First-principles data

Formula  Symmetry  Functional  Result
intermetallic YAuAl$_2$  Cmcm  DFT (r2SCAN)  C$_{44}$ 53.7 GPa; C$_{55}$ 90.3 GPa; C$_{66}$ 61.2 GPa
K$_3$Ge(OH)S$_3$·H$_2$O  P-1  DFT (r2SCAN)  C$_{45}$ 0.1 GPa; C$_{46}$ 0.4 GPa; C$_{56}$ -2.2 GPa